We ran r²SCAN on monoclinic bismuth titanate and found that its bulk modulus B is 83.1 GPa.